Calculated properties

PET-OMat-S+D3(BJ) (machine-learned potential) predicts that Li substituting for Mg in MgPd3O6 in Cmmm (1 in 4) has a ΔE_sub of 2.74 eV.
PBEsol predicts that Sn_Sb (8-fold site) in InNaSb in No. 1 (site fraction 1/12) has a ΔE_sub of 0.54 eV.
PET-OMat-S (machine-learned potential) predicts that Sb_Zr in CdI2-type Te2Zr (site fraction 1/9) (remark: doubtful: it includes the strain energy of another functional's geometry) has a ΔE_sub of 2.76 eV.
AM05 predicts that Zn substituting for Cu in KNaCuAs in P21/m (1 in 8) (remark: doubtful: it includes the strain energy of another functional's geometry) has a ΔE_sub of 0.42 eV.
optPBE-vdW gives Pt_Ag (site 1 of 2) in Ag3GaPd12 in No. 123 (site fraction 1/6) (remark: doubtful: it includes the strain energy of another functional's geometry) a ΔE_sub of 0.00 eV.
PET-OMAD-S (machine-learned potential) gives As_Te (site 5 of 5) in Se5SnTe5Zr4 in No. 156 (site fraction 1/15) (remark: doubtful: it includes the strain energy of another functional's geometry) a ΔE_sub of 1.08 eV.
r2SCAN+rVV10+SOC gives Hg substituting for Ga (site 1 of 5) in Ga5AlP3As3 in P3m1 (1 in 15) a ΔE_sub of 1.74 eV.
vdW-DF-cx gives P_Te in Cd2Mg2S3Te in No. 156 (site fraction 1/4) (remark: doubtful: it includes the strain energy of another functional's geometry) a ΔE_sub of 0.82 eV.
mBEEF gives Nb_Pd in A15 PdV3 (site fraction 1/8) (remark: doubtful: it includes the strain energy of another functional's geometry) a ΔE_sub of 0.71 eV.
PBEsol gives Bi substituting for Pb (site 2 of 7) in Pb7S3Se3Te in P1 (1 in 14) a ΔE_sub of 0.77 eV.
HSE06 gives Ni_Cu in AsCaCu in No. 157 (site fraction 1/9) (remark: doubtful: it includes the strain energy of another functional's geometry) a ΔE_sub of -0.05 eV.
PBEsol predicts that Ag_Co in L10 CoPt in No. 123 (site fraction 1/16) has a ΔE_sub of 0.80 eV.
HSE06 predicts that O_Cl (site 2 of 2) in AuCl2IRb4 in No. 10 (site fraction 1/8) (remark: doubtful) has a ΔE_sub of 3.12 eV.
r2SCAN+rVV10 gives a vanadium substitutional on Ta in NbO8TaY2 in No. 8 (site fraction 1/4) a ΔE_sub of 2.49 eV.
r2SCAN+rVV10 gives Cu substituting for Ni in MnNiZn6 in P4/mmm (1 in 4) (remark: doubtful: it includes the strain energy of another functional's geometry) a ΔE_sub of 0.51 eV.
PBEsol gives Cs substituting for Rb (site 2 of 2) in Rb2ThSnS4 in P2/m (1 in 8) a ΔE_sub of 0.00 eV.
r2SCAN predicts that Mg_Ni in L12 Ni3Si (site fraction 1/24) has a ΔE_sub of 0.92 eV.
PBEsol gives P substituting for C (next to 2 Mo, 1 Ti and 3 Zr) in Zr2TiMoC4 in P-1 (1 in 16) a ΔE_sub of 0.35 eV.
MS0 predicts that Pd_Ag (next to 5 Ag, 4 Sc and 1 Ti) in Ag4ScTi in No. 123 (site fraction 1/16) (remark: doubtful: it includes the strain energy of another functional's geometry) has a ΔE_sub of -0.97 eV.
PBEsol gives S_As in AsIn4PSb2 in No. 38 (site fraction 1/4) a ΔE_sub of -0.19 eV.
LDA predicts that Ag_Au in L12 AuCu3 in No. 221 (site fraction 1/8) (remark: doubtful: it includes the strain energy of another functional's geometry) has a ΔE_sub of 0.48 eV.
r2SCAN+SOC predicts that W_Ti in L12 Ir3Ti (site fraction 1/8) has a ΔE_sub of 1.25 eV.
PBEsol predicts that C substituting for Se in rock-salt ScSe in Fm-3m (1 in 16) has a ΔE_sub of 1.36 eV.
PBEsol predicts that Na_Ta in Heusler AlCo2Ta (site fraction 1/8) has a ΔE_sub of 2.36 eV.